Simulation summary

- reaction Ru(tmm)(CO)2* → Ru(CO)2* + tmm* on Ru(0001) precovered with 9.8 O per nm², 1.02 nm² cell, tmm: trimethylenemethane: harmonic transition-state theory on rev-vdW-DF2 (remark: this method missed its lab check on clean surfaces' barriers; the layer rearranges into a higher form than its reference, and a lower one may exist; the barrier may be too low, as DFT didn't follow the whole path; DFT didn't follow the whole path) log10 of the forward rate constant in s⁻¹ at 200 °C -22.4, log10 of the forward rate constant in s⁻¹ at 300 °C -16.4, log10 of the forward rate constant in s⁻¹ at 400 °C -12.1, log10 of the site-normalized backward rate constant in s⁻¹ at unit coverages, 300 °C -20.8